DFT results

Compound & System & Theory & Remark & Result \\
\hline
the reaction cyclo[C(CH2CH3)CH2CH2CHCH]* → EtCpH* + H* on Ni/Si-terminated NiSi(111) & EtCpH: 1-ethylcyclopentadiene & optB88-vdW//rev-vdW-DF2 & not checked against measurements & reaction energy (each species adsorbed separately) 0.26 eV \\
surface decomposition of CH$_{2}$OH* to HCHO* + H* on the Si termination of TiSi$_{2}$(111) in the C54 phase & - & RPBE//rev-vdW-DF2 & not checked against measurements & reaction energy (each species adsorbed separately) -0.38 eV \\
splitting of chemisorbed CH$_{3}$C(CH$_{2}$)N into adsorbed CH$_{3}$C(CH)N and a hydrogen adatom on Al-terminated Al$_{3}$Ta(110) & - & optB88-vdW//rev-vdW-DF2 & not checked against measurements & reaction energy (each species adsorbed separately) 0.39 eV \\
splitting of chemisorbed SiHI$_{2}$ into adsorbed SiHI and an iodine adatom on Si-terminated NbSi$_{2}$(10$\bar{1}$2) & - & r²SCAN+rVV10//rev-vdW-DF2 & not checked against measurements & reaction energy (each species adsorbed separately) -0.95 eV \\
IrH(PF$_{3}$)$_{2}$* fragmentation step giving IrH(PF$_{3}$)* + PF$_{3}$* on an Ir(111) slab & - & r²SCAN+rVV10//rev-vdW-DF2 & this method puts whole depositions too far uphill & reaction energy (each species adsorbed separately) -0.16 eV \\
clean Cu(111) & reaction C4H4N* + H2O → pyrrole + OH* at a full inhibitor layer of pyrrole (bound by pyrrole → C4H4N* + ½ H2; 4.0 per nm²), in-plane cell area 1.48 nm² & rev-vdW-DF2//r²SCAN+rVV10 & r2SCAN+rVV10 missed its lab check on layers' densities and losses; other bonds change too & reaction energy (from the separated reactants to the separated products) 0.56 eV; desorption energy of the gaseous product 0.89 eV \\
reaction H2* → 2 H* on Ru(0001) precovered with 2.5 chd per nm² & 1.59 nm² cell, chd: 1,3-cyclohexadiene & optB88-vdW//rev-vdW-DF2 & not checked against measurements; an adsorbed state may be short-lived & reaction energy (each species adsorbed separately) -0.70 eV \\
reaction step from Al(CH$_{3}$)$_{2}$* and MoO$_{2}$Br$_{2}$* to Al(CH$_{3}$)$_{2}$Br* and MoO$_{2}$Br* on the Mo(111) facet & - & r²SCAN+rVV10//rev-vdW-DF2 & this method puts whole depositions too far uphill & reaction energy (each species adsorbed separately) -0.36 eV \\
methylated a-SiO$_{2}$ representing SiOCH, with surface densities of 2.8 nm⁻² for Si-CH$_{3}$ and 1.4 nm⁻² for OH & reaction O-H* + PH2(tBu) → O-PH(tBu)* + H2 (PH2(tBu) = (tert-butyl)phosphine), in-plane cell area 1.45 nm² & ωB97M-V//r²SCAN+rVV10 & not checked against measurements; one patch of a glass that a learned potential made; the slab may have a lower form & reaction energy (from the separated reactants to the adsorbed products) -0.34 eV; reaction energy (from the separated reactants to the separated products) -0.28 eV; desorption energy of the gaseous product 0.06 eV \\
cyclo[C(CH2CH3)(O)CCCHCH]* → CH3CH2C(C)(O)CHCHC* on Rh(211) & - & rev-vdW-DF2 & not checked against measurements & reaction energy (each species adsorbed separately) -0.58 eV \\
Si(111) covered by 1 ML H (one per top Si atom) & etch step (*Si)2SiF2 + F(g) → (*Si)SiF3 + *Si• (F• breaking the Si-Si back bond; once the site has reacted with 1 HF), 1.15 nm² slab cell & HSE06-D3(BJ)//r²SCAN+rVV10 & not checked against measurements; the path was followed in a higher electronic state & reaction energy (from the separated reactants to the product) -3.88 eV \\
a-Si$_{3}$N$_{4}$ surface bearing 4.3 NH$_{2}$ groups and 4.3 NH groups per nm² & reaction benzaldehyde → C7H6O* (in which the surface's Si-N bond parts), in-plane cell area 1.16 nm² & ωB97M-V//r²SCAN+rVV10 & not checked against measurements; its edge-sharing tetrahedra may be unusually reactive; one patch of a glass that a learned potential made; the slab has a lower form & reaction energy (from the separated reactants to the adsorbed products, with the surface annealed) -1.54 eV \\